formula	space group	case	theory	remark	result	expt.
SnGe2SeTe2	P3m1	-	GGA-PBEsol	-	lattice constant a 4.163 Å; lattice constant c 10.53 Å	-
LaPd2Zn	P63/mmc	(10-10) surface, 11.4 Å film	GGA-PBEsol	-	surface energy 1.6 J/m2	-
CeFeSi(100) surface	P4/nmm, tetragonal	10.0 Å film	GGA-PBEsol	-	largest spin moment on one atom 0.000 μB	-
MnCoF4	Cmmm, orthorhombic	-	r²SCAN	not the ground state	largest spin moment on one atom 4.241 μB	-
Sr3CuFe2O6	P4/mmm	neutral O interstitial, 48-atom cell	r²SCAN	doubtful	net spin moment of the cell 29.09 μB	-
rutile ZnF2(001) surface	-	6.3 Å film	r²SCAN	-	mean distance to the nearest neighbour 1.924 Å; distance between the film's outermost nuclei 4.829 Å; shortest distance between two atoms 1.879 Å	-
Sm2O2Te(101) surface	I4/mmm, tetragonal	3.8 Å film	GGA-PBEsol	-	work function 3.7 eV	-
orthorhombic NiSi(100) surface	Pnma, orthorhombic	7.8 Å film	vdW-DF-C09	doubtful: it includes the strain energy of another functional's geometry	surface energy 2.7 J/m2	-
Hf2Zr2AuCu	C2/m	(100) surface, 22.5 Å film	GGA-PBEsol	-	surface energy 2.5 J/m2	-
FeNiB2(010) surface	P21/m, monoclinic	6.0 Å film	GGA-PBEsol	doubtful	density of states within about 0.2 eV of the Fermi level 0.485 states/eV per atom	-
KTaO3	R3m, rhombohedral	-	GGA-PBE	-	lattice constant a 5.700 Å; lattice constant c 6.983 Å; density 6.796 g/cm³	KTaO3 (cubic perovskite, Pm-3m): density = 7.012 g/cm³
GeSi5	I-4m2, tetragonal	neutral Ge_i center, 30-atom cell, Ge-rich	PET-OMat-S (machine-learned potential)	-	formation energy 3.7 eV	-
SnO2	Pbca, orthorhombic	-	MACE-MPA-0 (machine-learned potential)	-	formation energy -1.8 eV/atom	SnO2 (P42/mnm): formation enthalpy = -1.995 eV/atom (298 K)
tetragonal AgGaS2(110) surface	-	4.0 Å film	revPBE	-	ionization potential 6.2 eV	-
Na5ReO6	C2/m, monoclinic	-	GGA-PBEsol	-	mean distance from Na to its 4 nearest neighbours 2.321 Å	-
Ga2Te3	R-3m	(11-20) surface, 8.1 Å film	GGA-PBEsol	-	surface energy 0.3 J/m2	-
In3Al2AsSb4	Cm, monoclinic	Cd_In center (site 2 of 3), 1 in 9	PBEsol+D3	doubtful: it includes the strain energy of another functional's geometry	substitution energy 0.5 eV	-
gamma-TiCu(100) surface	P4/nmm, tetragonal	4.6 Å film	EAM (force field)	-	surface energy 1.7 J/m2	-
α-MoSi2(001) surface	I4/mmm, tetragonal	11.7 Å film	GGA-PBE	-	density of states within about 0.2 eV of the Fermi level 0.327 states/eV per atom	-
Li4CdP2	R-3m	(11-20) surface, 10.9 Å film	HSE06@PBE	-	ionization potential 4.8 eV	-
Hf2ZrS4Se2	C2/m, monoclinic	neutral S_Se center, 27-atom cell, from the pure elements	PBE+D3(BJ)	-	formation energy -0.5 eV	-
Bi5Sb3S6Se6	-	freestanding sheet	DFT-LDA	doubtful: it includes the strain energy of another functional's geometry	formation energy -0.3 eV/atom	-
KNaGeF6	F-43m	(110) surface, 5.9 Å film	GGA-PBE	-	mean distance to the nearest neighbour 1.966 Å; distance between the film's outermost nuclei 5.286 Å; shortest distance between two atoms 1.793 Å	-
In2AlPAs2	P3m1, trigonal	-	MACE-MPA-0 (machine-learned potential)	-	bulk modulus 62 GPa	-
Mo3RuNi2Si3	P3m1, trigonal	neutral Vac_Si center (next to 1 Ni and 3 Ru), 36-atom cell	GGA-PBE	-	mean outward shift of the defect site's first shell of neighbours -0.359 Å; largest shift of a host atom 1.267 Å	-
Be2PI	R3m, rhombohedral	freestanding sheet, 2 layers	r²SCAN+D3(BJ)-ATM	-	cleavage energy 0.3 J/m2	-
alpha-GeSe	Pnma, orthorhombic	freestanding sheet, 3 layers	rev-vdW-DF2	-	mean distance to the nearest neighbour 2.562 Å; height between the outermost atoms 13.67 Å; mean spacing of the layers 5.541 Å	-
HfZrSe2Te2	Cm, monoclinic	-	PBE+D3(BJ)	-	mean spacing of the layers 6.348 Å	-
MgCdGa4O8	F-43m, cubic	neutral Vac_O center (next to 1 Cd and 3 Ga), 28-atom cell, from the pure elements	MACE-MPA-0 (machine-learned potential)	-	formation energy 4.2 eV	-
Ta4WTiC6	C2/m	(010) surface, 9.4 Å film	r²SCAN+rVV10	doubtful: it includes the strain energy of another functional's geometry	surface energy 3.7 J/m2	-
SiGe5C6	P31m, trigonal	-	GGA-PBEsol	-	formation energy 0.4 eV/atom	-
Fe2Ni3	Immm, orthorhombic	-	EAM (force field)	-	bulk modulus 147 GPa	-